Simulation summary

Compound & Space group & System & Method & Independent-particle refractive index in the long-wavelength limit & IPA birefringence Δn(0) in the static limit & lab value \\
\hline
MoNICl2 & P-1 & gap: HSE06, wavelength: 589, thickness: 500 & r²SCAN+D4 with independent particles and HSE06's gap, at long wavelengths & 2.62 & 0.442 & - \\
MnTi(BO$_3$)$_2$ & R$\bar{3}$ & gap: HSE06, wavelength: 589, thickness: 500 & r²SCAN+U with independent particles and HSE06's gap, at long wavelengths & 2.02 & 0.072 & - \\
Tb2O3 & C2/m & gap: HSE06, wavelength: 589, thickness: 500 & PBE with independent particles and HSE06's gap, at long wavelengths & 2.01 & 0.040 & Tb2O3 (Ia-3): refractive index = 1.964 (at 589 nm, only one index listed) \\
antimonselite (Sb$_2$Se$_3$) & - & gap: HSE06, wavelength: 589, thickness: 500 & r²SCAN+rVV10 with independent particles and HSE06's gap, at long wavelengths & 3.89 & 0.683 & refractive index = 4.939 (at 800 nm, crystalline state, ellipsometry) \\
BaMg$_2$Mo$_3$O$_{12}$ & R$\bar{3}$c & gap: HSE06, wavelength: 325, thickness: 500 & r²SCAN+U with independent particles and HSE06's gap, at long wavelengths & 1.81 & 0.027 & - \\
Na2SrSe2 & P-3m1 & gap: G0W0, wavelength: 589, thickness: 500 & r²SCAN+rVV10 with independent particles and G0W0's gap, at long wavelengths & 1.95 & 0.004 & - \\
TlCu$_2$NbS$_4$ & Ama2 & gap: HSE06, wavelength: 470, thickness: 500 & r²SCAN+rVV10 with independent particles and HSE06's gap, at long wavelengths & 2.66 & 0.153 & - \\
IrPS & Pca2$_1$ & gap: HSE06, wavelength: 589, thickness: 500 & r²SCAN+rVV10 with independent particles and HSE06's gap, at long wavelengths & 3.43 & 0.014 & - \\
K$_6$Mn$_7$Sb$_3$O$_{18}$ & P$\bar{1}$ & gap: HSE06, wavelength: 589, thickness: 500 & r²SCAN+U with independent particles and HSE06's gap, at long wavelengths & 1.83 & 0.088 & - \\